Calculated properties

At the PET-OMat-S (machine-learned potential) level, Hf2WMo2C5 in R-3m, No. 166 (-1% biaxial strain in the (0001) plane) shows an energy relative to the unstrained cell of 3.472 meV/atom and a mean in-plane stress, positive in tension of -5.055 GPa. At the PET-MAD-S 1.6 (machine-learned potential) level, CdSnF6 in R-3, No. 148 (+4.5% biaxial strain in the (0001) plane, other dimensions held) (remark: doubtful: it relaxed to a cell whose proportions differ from the given one's by over 8%) shows an energy relative to the unstrained cell of 4.701 meV/atom and a mean in-plane stress, positive in tension of 0.895 GPa. At the PET-OMat-S (machine-learned potential) level, ThSi in P63/mmc, No. 194 (+3% uniaxial strain along [0001]) shows an energy relative to the unstrained cell of 16.20 meV/atom and a uniaxial stress, positive in tension of 4.998 GPa. At the PET-OMat-S (machine-learned potential) level, Sn2SeTe in R-3m, No. 166 (+4.5% shear strain between [1-100] and [0001]) shows an energy relative to the unstrained cell of 7.644 meV/atom and a shear stress of 1.835 GPa. According to MACE-MPA-0 (machine-learned potential), Sr2PtO2S2 in Imm2, No. 44 (+0.5% uniaxial strain along [001]) has an energy relative to the unstrained cell of 0.141 meV/atom and a uniaxial stress, positive in tension of 0.474 GPa. At the PET-OMat-S (machine-learned potential) level, HfTi6N7 in I4/mmm, No. 139 (+1% biaxial strain in the (001) plane) shows an energy relative to the unstrained cell of 3.581 meV/atom and a mean in-plane stress, positive in tension of 5.616 GPa. At the MACE-MPA-0 (machine-learned potential) level, Fe5Co2 in Fmmm, No. 69 (+0.8% biaxial strain in the (001) plane) shows an energy relative to the unstrained cell of 1.839 meV/atom and a mean in-plane stress, positive in tension of 3.088 GPa. At the DFT (PBE) level, hawleyite (CdS) (-1% biaxial strain in the (001) plane) shows an energy relative to the unstrained cell of 0.917 meV/atom and a mean in-plane stress, positive in tension of -0.483 GPa.